Within DFT (PBEsol), the point defect V_{P}^× in WP (P-6m2, No. 187) (simulation box of 36 atoms) is found to have a density of states within about 0.4 eV of the Fermi level of 0.461 states/eV per atom.

The (010) surface of CoNiGe2 (Pmc21) (11.9 Å film) was studied in DFT (PBE), where its work function equals 4.40 eV.

Nb2Ti2CN3 (I4/mmm, No. 139) was studied in DFT (PBE), where its density of states within about 0.4 eV of the Fermi level equals 0.400 states/eV per atom.

Within DFT (PBE), GaAl2 (I4/mmm) is found to have an energy of formation of 0.02 eV/atom.

A neutral Si vacancy (site 3 of 4) in SnSi4C3Ge2 (P3m1) (30-atom cell) was studied in r2SCAN meta-GGA, where its density of states within about 0.4 eV of the Fermi level equals 0.237 states/eV per atom.

An ultrathin sheet of GeH was studied in optB86b-vdW, where its ionization energy equals 4.98 eV.

Within PET-OMat-S (machine-learned potential), the (11-20) surface of LaI (P63/mmc) (6.0 Å film) is found to have a surface energy of 0.48 J/m2.

Within HSE06 hybrid DFT, RuSbAs (Pmn21, No. 31) ((010) biaxial strain ε_∥ = -1%, ordered-cell indexing) is found to have a calculated widest gap near the Fermi level of 0.759 eV and a calculated gap between filled and empty levels of 0.759 eV.